First-principles data

At the MS-PBEl level, Ga₆RhSr (P4/mmm) shows a cell volume per atom of 20 Å3/atom. At the SCAN+rVV10 level, RhTa₅ (P4/mmm) (+2% biaxial strain in the (001) plane) shows a cell volume per atom of 17 Å3/atom.